gaseous CF3CF=CH2, name: 2,3,3,3-tetrafluoropropene; G0W0@ωB97X-D3(BJ)//ωB97X-D3(BJ) (remark: not checked against measurements); ionization energy of occupied level 11, counted from the highest, degenerate levels grouped: 20.1 eV; ionization energy of occupied level 12, counted from the highest, degenerate levels grouped: 20.7 eV; ionization energy of occupied level 13, counted from the highest, degenerate levels grouped: 21.8 eV; ionization energy of occupied level 14, counted from the highest, degenerate levels grouped: 24.2 eV; ionization energy of occupied level 15, counted from the highest, degenerate levels grouped: 26.5 eV; ionization energy of occupied level 16, counted from the highest, degenerate levels grouped: 38.8 eV